Crystal & Case & Method & Remark & Result \\
\hline
bare Mo(110) slab & HfCl4 adsorbed on a full inhibitor layer of butanethiol (bound by BuSH → C4H9S* + ½ H2; 5.9 per nm²), less one molecule per cell,, cell footprint 1.54 nm², gas pressure set to 10 Pa & transition-state theory on r2SCAN+rVV10 & not checked against measurements; it binds more strongly between the inhibitors; rates may be too high at low temperature; the adsorbed precursor has a lower state, perhaps behind a barrier; with estimated vibrations & common logarithm of the fraction of sites occupied by the intact molecule at equilibrium at 250 °C, disregarding reactions -9.9 \\
amorphous SiO$_{2}$ film surface with an areal OH density of 4.1/nm² & Hf(NO3)4 adsorbed on a full inhibitor layer of bis(dimethylamino)dimethylsilane (bound by SiMe2(NMe2)2 + H* → SiC4H12N* + C2H7N; 2.1 per nm²), cell footprint 1.45 nm², gas pressure set to 10 Pa & transition-state theory on r2SCAN+rVV10 & not checked against measurements; one patch of a glass that a learned potential made; the slab has a lower form; with estimated vibrations & common logarithm of the fraction of sites occupied by the intact molecule at equilibrium at 250 °C, disregarding reactions -9.4 \\
Cu$_{2}$O(100) with 5.6 bridging OH/nm² (model of native copper oxide) & tetrakis(dimethylamido)zirconium adsorbed, cell footprint 1.43 nm², gas pressure set to 10 Pa & transition-state theory on optB88-vdW//r2SCAN+rVV10 & not checked against measurements; includes a rearrangement of the surface & common logarithm of the fraction of sites occupied by the intact molecule at equilibrium at 250 °C, disregarding reactions -5.3 \\
bare Ru(0001) slab & tricarbonyl(2,3-dimethylbutadiene)ruthenium adsorbed on a full inhibitor layer of 3-hexyne (bound by hexyne → C6H9* + ½ H2; 3.2 per nm²), less one molecule per cell,, cell footprint 1.57 nm², gas pressure set to 10 Pa & transition-state theory on optB88-vdW//r2SCAN+rVV10 & not checked against measurements; the adsorbed precursor has a lower state, perhaps behind a barrier; with estimated vibrations & common logarithm of the fraction of sites occupied by the intact molecule at equilibrium at 250 °C, disregarding reactions -8.9 \\
amorphous Al$_{2}$O$_{3}$ film surface with an areal OH density of 7.2/nm² & bis(ethylcyclopentadienyl)ruthenium adsorbed on a full inhibitor layer of bis(dimethylamino)dimethylsilane (bound by SiMe2(NMe2)2 + H* → SiC4H12N* + C2H7N; 1.8 per nm²), cell footprint 1.11 nm², gas pressure set to 10 Pa & transition-state theory on r2SCAN+rVV10 & not checked against measurements; one patch of a glass that a learned potential made; the slab has a lower form; with estimated vibrations & common logarithm of the fraction of sites occupied by the intact molecule at equilibrium at 250 °C, disregarding reactions -8.4 \\
bare Pt(111) slab & HfCl4 adsorbed on a full inhibitor layer of butanethiol (bound by BuSH → C4H9S* + ½ H2; 5.4 per nm²), cell footprint 1.67 nm², gas pressure set to 10 Pa & transition-state theory on optB88-vdW//r2SCAN+rVV10 & not checked against measurements; with estimated vibrations & common logarithm of the fraction of sites occupied by the intact molecule at equilibrium at 250 °C, disregarding reactions -8.6 \\
amorphous TiO$_{2}$ film surface with an areal OH density of 4.1/nm² & MoO2Cl2 adsorbed on a full inhibitor layer of butylphosphonic acid (bound by BuPO3H2 + OH* → PC4H10O3* + H2O; 3.4 per nm²), less one molecule per cell,, cell footprint 1.46 nm², gas pressure set to 10 Pa & transition-state theory on ωB97M-V//r2SCAN+rVV10 & not checked against measurements; one patch of a glass that a learned potential made; the reference layer relaxed to a lower form; with estimated vibrations & common logarithm of the fraction of sites occupied by the intact molecule at equilibrium at 400 °C, disregarding reactions -7.7 \\
TiN (100), bare & RuO4 adsorbed on a full inhibitor layer of butylamine (bound by BuNH2 → C4H10N* + ½ H2; 5.6 per nm²), cell footprint 1.78 nm², gas pressure set to 10 Pa & transition-state theory on optB88-vdW//r2SCAN+rVV10 & not checked against measurements; with estimated vibrations & common logarithm of the fraction of sites occupied by the intact molecule at equilibrium at 250 °C, disregarding reactions 0.0 \\